Simulation summary

## dehydrated a-SiO₂ (strained, exposed Si sites, 1.4 free OH nm⁻²), C atom (bonded to H, 2 C and Mg; C-C 1.37 to 1.48 Å, C-Mg 2.34 Å) of intact adsorbed MgCp2, θ = 0.69 nm⁻²
PBEsol ΔSCF on r2SCAN+rVV10 geometries results
remark: its lab check passed, but had no case like this; one small patch, and a learned potential made the glass; the surface is metastable, as it has a lower form; partly dissociated, with a bond stretched by over 18%; at best metastable, as a reacted form is lower; less sure, as electrons probably drifted into a level that the hole pulls down
core-level C 1s binding energy (from the vacuum level of the adsorbate-free surface, calibrated to one measured line): 290.84 eV